{"formula": "HgCsBr", "sg": "Fmmm, orthorhombic", "xc": "r2SCAN+rVV10", "effective mass of holes in the a direction [m_e]": 0.23, "b-axis hole mass mh,b [m_e]": 0.33, "c-axis hole effective mass [m_e]": 11}
{"formula": "In3Ag2Y2", "sg": "C2/m, monoclinic", "xc": "DFT (r2SCAN)", "n(In 5p) per atom summed over filled states": 2.4, "DOS-weighted average of E − EF over occupied In 5p states [eV]": -2.77}
{"formula": "C5H5Cl2CuNO", "sg": "P21/c", "xc": "r2SCAN+rVV10", "hole effective mass at 16° from the normal to the bc plane [m_e]": 23, "b-axis hole mass mh,b [m_e]": 27}
{"formula": "La8P3Te4S", "sg": "R-3m, rhombohedral", "xc": "r2SCAN+rVV10", "free-carrier plasma frequency [eV]": 2.88, "root-mean-square Fermi velocity [×10⁵ m/s]": 4.73, "product of electrical resistivity ρ and carrier mean free path λ [×10⁻¹⁶ Ω m²]": 30.1, "lowest plasma frequency ωp [eV]": 2.18, "largest intraband plasma frequency [eV]": 3.18, "ρλ along the most favorable axis [×10⁻¹⁶ Ω m²]": 25.5}
{"formula": "GaCa3Si3", "sg": "Imm2, orthorhombic", "xc": "DFT (r2SCAN)", "bulk modulus K [GPa]": 59}
{"formula": "CaPd4AlSn2", "sg": "R-3m", "xc": "DFT (r2SCAN)", "free-carrier plasma frequency [eV]": 6.01, "root-mean-square Fermi velocity [×10⁵ m/s]": 8.44, "product of electrical resistivity ρ and carrier mean free path λ [×10⁻¹⁶ Ω m²]": 11.8, "lowest plasma frequency ωp [eV]": 4.78, "largest intraband plasma frequency [eV]": 6.54, "ρλ along the most favorable axis [×10⁻¹⁶ Ω m²]": 10.1}
{"formula": "Sc5Pt2Te2", "sg": "Cmce", "xc": "DFT (r2SCAN)", "⟨q_Bader⟩(Sc) [e]": 1.59, "⟨q_Bader⟩(Pt) [e]": -2.51, "⟨q_Bader⟩(Te) [e]": -1.46}
{"formula": "Pt6RhNi2", "sg": "C2/m, monoclinic", "xc": "DFT (r2SCAN)", "density of states at the Fermi energy including spin-orbit interaction [per eV per atom]": 0.74, "binding energy per atom relative to free atoms (SOC included) [eV atom⁻¹]": 5.10}
{"formula": "Ba4LaO5", "sg": "I4", "xc": "DFT (r2SCAN)", "remark": "metallic, and in good metals electrons carry most of the heat", "ratio of bulk to shear moduli (K/G)": 1.95, "speed of sound (longitudinal) [km s⁻¹]": 4.49, "S-wave velocity VS [km s⁻¹]": 2.47, "mean acoustic wave velocity [km s⁻¹]": 2.76, "ΘD [K]": 301, "κL,min [W m⁻¹ K⁻¹]": 0.71}
{"formula": "NiLaNaH6", "sg": "P3m1, trigonal", "xc": "DFT (r2SCAN)", "energy above the convex hull [meV/atom]": 55, "cohesive energy [eV atom⁻¹]": 3.03, "crystal density [g/cm³]": 4.27}
{"formula": "Nd2NCl3", "sg": "Pbcn, orthorhombic", "xc": "DFT (r2SCAN)", "c-axis hole effective mass [m_e]": 2.4, "effective mass of holes in the a direction [m_e]": 2.8, "b-axis hole mass mh,b [m_e]": 3.6}
{"formula": "CuZrSc2", "sg": "P4/mmm, tetragonal", "xc": "DFT (r2SCAN)", "real dielectric function ε1(633 nm)": -2.5, "imaginary part of the dielectric function at 633 nm": 16}